Computed values

When an O atom (bonded to 1 In, 1 Ga and 2 Zn; 3.68 Å from the defect) at an O vacancy (charge +2; the missing O was bonded to 1 In, 1 Ga and 2 Zn; nearest metals Zn at 1.8 Å, Zn at 1.8 Å, Ga at 2.7 Å, In at 3.0 Å and Zn at 3.0 Å) in melt-quenched amorphous InGaZnO4 (quench rate 3 K/ps) is calculated with HSE06 on r2SCAN geometries (remark: such values missed their lab check; a learned potential made the glass; includes a lasting rearrangement of the glass), the ¹⁷O QCC (C_Q) is -3.76 MHz.
When an O atom (bonded to 2 In and 2 Zn at 1.92 to 2.24 Å) in amorphous 3:1:1 indium-gallium-zinc oxide (pristine, quenched model 3) is calculated with r2SCAN with semicore states (remark: such values missed their lab check; a learned potential made the glass), the ¹⁷O QCC (C_Q) is 2.13 MHz.
We ran r2SCAN on an O atom (bonded to 1 In and 2 Ga; 3.08 Å from the defect) at an O vacancy (charge +2; the missing O was bonded to 1 In and 2 Ga; nearest metals Ga at 1.7 Å, Ga at 1.9 Å, In at 2.2 Å, In at 3.2 Å and Ga at 3.5 Å) in indium gallium oxide (amorphous, 1 In per 2 Ga) (remark: such values missed their lab check; a learned potential made the glass) and found that its ¹⁷O QCC (C_Q) is 4.99 MHz and its electric field gradient asymmetry parameter is 0.55.